Task: estimate the DFT-r2SCAN result for an In atom (bonded to 5 O; to 6 O without the defect; 2.96 Å from the defect) at an O vacancy holding two H (charge 0; as two H on metals; the missing O was bonded to 2 In, 1 Ga and 1 Zn; nearest metals Ga at 1.7 Å, Zn at 2.1 Å, In at 2.5 Å, In at 2.8 Å and Ga at 2.9 Å) in InGaZnO4 in a low-density amorphous state at 5.53 g/cm³ (remark: not checked against measurements; a learned potential made the glass; with the core hole its sign may differ).
Answer: initial-state indium 1s core-electron binding energy minus its mean value in the film without defects 0.20 eV and change in the atom's initial-state In 1s binding energy on introducing the defect 0.06 eV